DFT results

KBiTi<sub>2</sub>O<sub>6</sub> (#38) | SevenNet-0 (machine-learned potential) | V/N 12.8 Å3/atom